Computed values

Calculations on Ba₃In₂O₆ in I4/mmm, tetragonal with vdW-DF2 yield an optical transition energy (median) of 6.094 eV. Calculations on AcLi₂NaP₂ in P-3m1, trigonal (under uniaxial strain of +1.6% in the [0001] direction) with HSE06+BSE yield an optical transition energy (median) of 3.971 eV. With PBEsol, we obtain for CdCu₂SiTe₄ in Aem2, orthorhombic an optical transition energy (median) of 2.749 eV and an E − E(I-42m ordering) of 21.89 meV/atom. Calculations on LaLu2TaO7 in Cmcm (-0.75% biaxial strain in the (001) plane) with PBEsol yield an optical transition energy (median) of 8.444 eV, a ΔE vs. the undeformed cell of 1.705 meV/atom and a half-trace of the in-plane stress tensor (compression negative) of -2.426 GPa. With DD-RSH-CAM, we obtain for α-CO in P2₁3, cubic (under uniaxial strain of -2.4% in the [001] direction) an optical transition energy (median) of 18.73 eV. Calculations on Na2TeF6 in P-31m (P-31m order with 67% unlike pairs) with DSH yield an optical transition energy (median) of 12.71 eV. Calculations on MgTe in Fm-3m (+0.5% uniaxial strain along [001]) with r2SCAN yield an optical transition energy (median) of 4.882 eV. Calculations on 2H-Te₂W (pressurized to 1 GPa) with HSE06+BSE yield an optical transition energy (median) of 3.314 eV. Calculations on β-MoSi₂ (under uniaxial strain of -1.5% in the [11-20] direction, other dimensions fixed) with Hartree-Fock yield an optical transition energy (median) of 9.900 eV. Calculations on 4H-SnS2 in P63mc (at 6 GPa) with r²SCAN+rVV10 yield an optical transition energy (median) of 5.665 eV. Calculations on Ba₃CdO₄ in Amm2, orthorhombic with PBEsol yield an optical transition energy (median) of 6.169 eV. With N12, we obtain for Ga2Al3P5 in Cm (-1.5% uniaxial strain along [100]) an optical transition energy (median) of 4.797 eV. With mBJ, we obtain for CdMg₃O₄ in Pmm2, orthorhombic an optical transition energy (median) of 11.04 eV. Calculations on Cl₂SSb₂SeZn in Cm, monoclinic (same cell size and shape as HgSb₂SeSCl₂) with r2SCAN yield an optical transition energy (median) of 4.293 eV. Calculations on ε-Bi₂O₃ in Pccn, orthorhombic (under uniaxial strain of +2% in the [100] direction) with TM yield an optical transition energy (median) of 5.758 eV. Calculations on Be₂MgS₃ in Cc, monoclinic with optB86b-vdW yield an optical transition energy (median) of 7.086 eV. With r2SCAN, we obtain for Al₂As₂ORb₂ in C2/m, monoclinic an optical transition energy (median) of 5.354 eV. Calculations on Ag₂S₃SeSnSr in P2, monoclinic with GW (G0W0@r²SCAN) yield an optical transition energy (median) of 6.062 eV. With PBEsol, we obtain for InPPd₂Zr₂ in I-42d, tetragonal (+2.25% (100) biaxial strain, out-of-plane dimension fixed) an optical transition energy (median) of 2.293 eV, a ΔE vs. the undeformed cell of 17.35 meV/atom and a half-trace of the in-plane stress tensor (compression negative) of 6.088 GPa. Calculations on SrAl2P2 in P63/mmc with HSE06+BSE yield an optical transition energy (median) of 3.955 eV. Calculations on tetragonal O₃SnSr (under uniaxial strain of -3.6% in the [110] direction, other dimensions fixed) with r2SCAN yield an optical transition energy (median) of 9.948 eV, a ΔE vs. the undeformed cell of 17.07 meV/atom and an applied uniaxial stress (σ > 0 for tension) of -11.40 GPa. Calculations on Cu₂Se₃Si in Cc, monoclinic with HSE06 yield an optical transition energy (median) of 4.868 eV. With PBEsol, we obtain for CdO₃Sn in R-3c, rhombohedral (biaxially strained by +1% in the (0001) plane) an optical transition energy (median) of 6.925 eV, a ΔE vs. the undeformed cell of 2.452 meV/atom and a half-trace of the in-plane stress tensor (compression negative) of 3.347 GPa. With r2SCAN, we obtain for Cs₂PSbZn₂ in P-6m2, hexagonal an optical transition energy (median) of 3.425 eV. With rev-vdW-DF2, we obtain for SSeSi in P2₁/c, monoclinic (under uniaxial strain of +2% in the [001] direction, other dimensions fixed) an optical transition energy (median) of 5.931 eV, a ΔE vs. the undeformed cell of 1.705 meV/atom and an applied uniaxial stress (σ > 0 for tension) of 1.193 GPa. Calculations on AsO₆SbSr in P-31m, trigonal with HSEsol yield an optical transition energy (median) of 11.64 eV. With r2SCAN, we obtain for As₂In₂SSeZn₂ in Pm, monoclinic (+2.25% shear deformation between [100] and [010]) an optical transition energy (median) of 4.691 eV, a ΔE vs. the undeformed cell of 0.726 meV/atom and a shear stress of 0.408 GPa. Calculations on Al₆AsNP₄ in P3m1, trigonal with PBEsol yield an optical transition energy (median) of 4.699 eV. With PBEsol, we obtain for Ba₂Ga₂O₅ in Ima2, orthorhombic (same cell size and shape as Ba₂In₂O₅) an optical transition energy (median) of 5.944 eV. With N12, we obtain for HNaSe in P4/nmm, tetragonal an optical transition energy (median) of 6.288 eV. With r²SCAN+rVV10, we obtain for GeO in P4/nmm, tetragonal an optical transition energy (median) of 5.526 eV. Calculations on Ag4TeSeS6 in P1 with r2SCAN yield an optical transition energy (median) of 4.389 eV.